{"compound": "NaAlI4", "system": "sheet", "method": "DFT (PBEsol)", "IP [eV]": 5.88}
{"compound": "B2PSb", "space_group": "R3m, #160", "method": "r2SCAN meta-GGA", "volume per atom [Å³/atom]": 14.8}
{"compound": "WHfSe2Te2", "space_group": "P-6m2", "method": "r2SCAN meta-GGA", "remark": "doubtful: it includes the strain energy of another functional's geometry", "formation energy from the elements [eV atom⁻¹]": -0.52}
{"compound": "Li2V3BiO8", "space_group": "C2/c", "method": "r2SCAN meta-GGA", "maximum local spin moment [Bohr magnetons]": 1.710}
{"compound": "wurtzite cadmium selenide", "system": "(0001)-plane biaxial strain: -1.2%", "method": "PET-OMAD-S (machine-learned potential)", "lowest zone-centre optic mode frequency (negative when imaginary) [cm-1]": 31.32}
{"compound": "TaW", "space_group": "Cmmm", "system": "-0.75% uniaxial strain along [001]", "method": "DFT (PBE)", "theoretical bandgap energy [eV]": 0.00}
{"compound": "WZrK2O6", "space_group": "P4/mmm, #123", "system": "(100)-plane biaxial strain: -2.4%", "method": "DFT (PBE)", "density of electronic states g(E) within roughly 0.2 eV on either side of the Fermi level [states/eV per atom]": 0.110, "strain energy per atom [meV per atom]": 18.97, "mean biaxial stress (tension positive) [GPa]": -9.999}
{"compound": "ordered TiGe0.25Si1.75", "space_group": "C2, #5", "system": "uniaxial ε_[001] = +3%, ε⊥ = 0", "method": "DFT-LDA", "remark": "doubtful: the average over energy may be far from the value at the Fermi level itself, and can even change the other way", "density of electronic states g(E) within roughly 0.4 eV on either side of the Fermi level [states/eV per atom]": 0.370}